Calculated properties

compound & case & functional & remark & log₁₀ of the reaction probability per gas-surface collision at 300 °C, without blocking by the layer \\
\hline
the reaction CH3CH2OH* → CH3CH2O* + H* on Ru(0001) precovered with 2.0 CH2CHCHCH2 per nm² & 1.02 nm² cell & harmonic transition-state theory on rev-vdW-DF2 & this method missed its lab check on clean surfaces' barriers; any barrier to entering the layer is left out & -1.3 \\